First-principles data

Q: What does rVV10 give for C6H4BrNO2 (No. 2) (at 1.5 GPa)?
A: The mean electron mass is 1.24 electron masses.

Task: estimate the r²SCAN+D3(BJ) result for SbAlI6 (No. 12) (remark: doubtful).
Answer: hole mass (harmonic mean over directions) 1.545 m_e

Q: What does PET-OMat-S (machine-learned potential) give for NiAgSn6 (R-3)?
A: The lowest optical phonon at the zone centre (negative if imaginary) is 31.91 cm⁻¹.

Task: estimate the r2SCAN result for Cu3Pt3NiSn (No. 38).
Answer: volume 14 Å³ per atom

Task: estimate the r2SCAN result for a sheet of VI3 (remark: doubtful: the cells may be in different spin or electronic states, so their differences needn't come from the stated change).
Answer: theoretical band gap 0.0 eV

Task: estimate the MACE-MPA-0 (machine-learned potential) result for Pr2O2Te (No. 164) (remark: without LO-TO splitting).
Answer: top optical phonon 332 cm⁻¹

Q: What does HSE06+D3(BJ) give for ZrNbSn2Se8 (No. 6) (on the lattice of ZrNbSn2S8)?
A: The density of states within about 0.4 eV of the Fermi level is 0.160 states/eV per atom.

Q: What does PBEsol give for EuIrPb (No. 129) (at 4 GPa)?
A: The volume is 23 Å³ per atom.

Q: What does r2SCAN give for Hf3TiFe8 (No. 160) (-1.5% biaxial strain in the (10-10) plane) (remark: doubtful)?
A: The density of states within about 0.4 eV of the Fermi level is 0.515 states/eV per atom, the spin polarisation near the Fermi level is -5.53 %, the largest spin moment on one atom is 2.443 μB, the energy relative to the unstrained cell is 6.548 meV/atom and the mean in-plane stress, positive in tension is -5.080 GPa.

Q: What does MACE-MPA-0 (machine-learned potential) give for K2PdNiH6 (No. 164)?
A: The elastic constant C44 is 6.84 GPa and the Poisson's ratio (Hill average) is 0.304.

Task: estimate the PBEsol result for MgZrIrCo (No. 129).
Answer: density of states within about 0.4 eV of the Fermi level 0.434 states/eV per atom, spin polarisation near the Fermi level -0.97 % and largest spin moment on one atom 0.526 μB

Q: What does HSE06 give for CaRh3Sn2 (No. 191)?
A: The shear modulus (Hill average) is 66.86 GPa, the Young's modulus (Hill average) is 170.4 GPa, the elastic constant C11 is 180.1 GPa, the elastic constant C12 is 60.16 GPa, the elastic constant C13 is 105.3 GPa and the elastic constant C33 is 290.2 GPa.

Task: estimate the PBEsol result for Cs3MoO8 (No. 121).
Answer: net moment 0.1 μB per atom

Task: estimate the TASK result for BeZn2Se2Te (No. 156).
Answer: hole mass (harmonic mean over directions) 0.361 m_e

Q: What does r2SCAN give for LaRh2O6 (No. 162)?
A: The net moment is 0.3 μB per atom.

Task: estimate the r²SCAN+D3(BJ) result for SbAs7O12 (P1).
Answer: volume 15 Å³ per atom